First-principles data

## CuF5Pb [C2/c]
r2SCAN results
conduction-band effective mass: 2.40 mₑ

## Ca2O5U [P21/c]
r²SCAN shifted to the HSE06 gap + SOC results
direct absorption onset at α = 1 μm⁻¹: 3.89 eV
theoretical absorption onset energy minus bandgap: 0.11 eV
direct absorption onset at α = 10 μm⁻¹: 5.06 eV
direct-transition absorption coefficient α(589 nm): 0.00 per μm
η_max of an ideal 0.5 μm thick solar cell (direct transitions only): 0.1 %

## CsI6K2Na3 [C2/m]
r²SCAN+rVV10 results
formation energy: -1.57 eV atom⁻¹

## CaCl6Sn [C2/m]
r²SCAN+rVV10 results
hole effective mass along a direction 17° from [10−1]: 2.7 mₑ
hole effective mass along a direction 16° from [101]: 6.2 mₑ
b-axis hole mass mh,b: 11 mₑ